First-principles data

N at a symmetric tilt GB (Σ11, GB plane (332), rotation axis [1-10]) in Mo (bcc), interstitial solute, 4.3×10¹⁴ atoms/cm² by LAK + Landauer transport (remark: the same calculation in r2SCAN missed its lab check on pure metals' clean boundaries; may not be converged) → added area-specific resistance vs. the undoped boundary 0.172 fΩ m², area-specific resistance 1.13 fΩ m², ⟨R⟩, average electron reflection probability 56.6 %, Landauer conductance per unit area 0.5013 ×10¹⁵ S/m²
Cu at the Σ7 STGB (boundary plane (21-30), tilt axis [0001]) in hcp Ru, taking the place of ruthenium atoms, 1.64 solute atoms per square nanometre by r2SCAN + Landauer transport (remark: this method missed its lab check on pure metals' clean boundaries; may not be converged) → added area-specific resistance vs. the undoped boundary 0.039 fΩ m², area-specific resistance 0.615 fΩ m², ⟨R⟩, average electron reflection probability 47.4 %, Landauer conductance per unit area 0.7713 ×10¹⁵ S/m²
P at the Σ7 (321)[-111] symmetric tilt grain boundary in fcc Rh, interstitial, 3.7 solute atoms per nm² by LAK + Landauer transport (remark: the same calculation in r2SCAN missed its lab check on pure metals' clean boundaries; may not be converged) → added area-specific resistance vs. the undoped boundary -0.002 fΩ m², area-specific resistance 0.492 fΩ m², ⟨R⟩, average electron reflection probability 53.4 %, Landauer conductance per unit area 1.085 ×10¹⁵ S/m²
sulfur as an impurity at the asymmetrical 52.2° (3 -4 0)//(2 -11 10) boundary (Σ = 75) in RuAl with the CsCl structure, most stable arrangement found, 3.0 solute atoms per nm² by PBEsol + Landauer transport (remark: the same calculation in r2SCAN missed its lab check on pure metals' clean boundaries; the solute changed the boundary's structure) → added area-specific resistance vs. the undoped boundary 0.301 fΩ m², area-specific resistance 1.58 fΩ m², ⟨R⟩ for electrons impinging from the (3 -4 0) grain 68.2 %, ⟨R⟩ for electrons impinging from the (2 -11 10) grain 68.4 %, Landauer conductance per unit area 0.4323 ×10¹⁵ S/m²
O at the Σ9 (221)[1-10] symmetric tilt grain boundary in fcc Cu, interstitial solute, 2.61×10¹⁴ atoms/cm² by r2SCAN + Landauer transport (remark: this method missed its lab check on pure metals' clean boundaries) → added area-specific resistance vs. the undoped boundary 0.276 fΩ m², area-specific resistance 0.524 fΩ m², ⟨R⟩, average electron reflection probability 37.4 %, Landauer conductance per unit area 0.7135 ×10¹⁵ S/m²
aluminum on the iridium sublattice at the asymmetric Σ75 boundary between (3 -4 0) and (2 -11 10) grains of CsCl-type IrAl misoriented by 52.2°, lowest-energy candidate structure, antisites per unit area: 5.95 nm⁻² by LAK + Landauer transport (remark: the same calculation in r2SCAN missed its lab check on pure metals' clean boundaries; includes any change in the boundary's own structure; a lower structure may exist; may not be converged) → added area-specific resistance vs. the undoped boundary 6.26 fΩ m²
Zn replacing Si at the (011) twin boundary of C54-type TiSi2, solute coverage 3.53 nm⁻², axes a < b < c by LAK + Landauer transport (remark: the same calculation in r2SCAN missed its lab check on pure metals' clean boundaries; may not be converged) → added area-specific resistance vs. the undoped boundary 0.698 fΩ m², area-specific resistance 1.51 fΩ m², ⟨R⟩, average electron reflection probability 48.2 %, Landauer conductance per unit area 0.3187 ×10¹⁵ S/m²
P substituting for Co at the Σ11 (113)[1-10] symmetric tilt grain boundary in fluorite CoSi2, 1.07 solutes per nm² of boundary by r2SCAN + Landauer transport (remark: this method missed its lab check on pure metals' clean boundaries; may not be converged) → added area-specific resistance vs. the undoped boundary -0.060 fΩ m², area-specific resistance 1.93 fΩ m², ⟨R⟩, average electron reflection probability 60.7 %, Landauer conductance per unit area 0.3149 ×10¹⁵ S/m²
Ag at the Σ5 (210)[001] symmetric tilt grain boundary of Ir (fcc), taking the place of iridium atoms, 6.05 solute atoms per square nanometre by PBEsol + spin-orbit coupling + Landauer transport (remark: the same calculation in r2SCAN missed its lab check on pure metals' clean boundaries; may not be converged) → added area-specific resistance vs. the undoped boundary 0.374 fΩ m², area-specific resistance 0.871 fΩ m², ⟨R⟩, average electron reflection probability 63.0 %, Landauer conductance per unit area 0.7239 ×10¹⁵ S/m²
O interstitial at the asymmetric Σ75 (3 -4 0)/(2 -11 10) GB (θ = 52.2°) in CsCl-structured NiAl, MLIP stability rank 17/141 (rank 1 most stable), solute coverage 0.81 atoms/nm² by r2SCAN + Landauer transport (remark: this method missed its lab check on pure metals' clean boundaries; may depend on the cell's size; may not be converged) → added area-specific resistance vs. the undoped boundary 0.043 fΩ m², area-specific resistance 0.765 fΩ m², ⟨R⟩ for electrons impinging from the (3 -4 0) grain 43.8 %, ⟨R⟩ for electrons impinging from the (2 -11 10) grain 44.3 %, Landauer conductance per unit area 0.5761 ×10¹⁵ S/m²
Σ5 (210)[001] symmetric tilt CSL boundary of an L1_2 Al3Sc bicrystal with carbon in interstitial boundary sites, 2.68 solutes per nm² of boundary by PBEsol + Landauer transport (remark: the same calculation in r2SCAN missed its lab check on pure metals' clean boundaries) → added area-specific resistance vs. the undoped boundary 0.85 fΩ m², area-specific resistance 2.33 fΩ m², ⟨R⟩, average electron reflection probability 57.4 %, Landauer conductance per unit area 0.2462 ×10¹⁵ S/m²
tungsten substituted on the Al sublattice at the symmetric (101)[010] tilt grain boundary in θ-CuAl2, 1.08 solutes per nm² of boundary by PBEsol + Landauer transport (remark: the same calculation in r2SCAN missed its lab check on pure metals' clean boundaries; a lower structure of the clean boundary exists; may not be converged) → added area-specific resistance vs. the undoped boundary 0.166 fΩ m², area-specific resistance 0.803 fΩ m², ⟨R⟩, average electron reflection probability 44.8 %, Landauer conductance per unit area 0.5583 ×10¹⁵ S/m²
P replacing Si at a (011) twin boundary in NiSi (MnP-type), 3.01 solutes per nm² of boundary by PBEsol + Landauer transport (remark: the same calculation in r2SCAN missed its lab check on pure metals' clean boundaries; may not be converged) → added area-specific resistance vs. the undoped boundary 0.020 fΩ m², area-specific resistance 1.80 fΩ m², ⟨R⟩, average electron reflection probability 50.7 %, Landauer conductance per unit area 0.2812 ×10¹⁵ S/m²
bcc W Σ3 (111)[1-10] symmetric tilt GB with Co at the boundary, interstitial solute, 5.75×10¹⁴ atoms/cm² by r2SCAN + Landauer transport (remark: this method missed its lab check on pure metals' clean boundaries; may not be converged) → added area-specific resistance vs. the undoped boundary -0.25 fΩ m², area-specific resistance 1.22 fΩ m², ⟨R⟩, average electron reflection probability 50.7 %, Landauer conductance per unit area 0.4162 ×10¹⁵ S/m²